Computed values

formula  space group  system  method  remark  isotropic ²⁵Mg hyperfine coupling a [MHz]  axial ²⁵Mg hyperfine coupling b (A∥ = a + 2b) [MHz]
cubic boron nitride  -  Mg substituting for B, charge +1, spin 1, about C3v symmetry, nucleus: Mg with 4 N at 1.82 to 1.85 Å, part of the defect, 1.85 Å from the atom with the most spin  HSE06  probably depends on the cell's size; the isotropic part lacks core polarization  11.0  1.67
cubic magnesium oxide  Fm-3m, #225  N–Na complex (N_{O}–Na_{Mg}), charge 0, spin 1, about C2v symmetry, nucleus: Mg with 5 O at 2.02 to 2.12 Å and 1 N at 2.22 Å, 2.22 Å from the atom with the most spin, mean of 4 alike  DD-PBE0 on HSE06 geometries  the isotropic part lacks core polarization  1.62  -0.52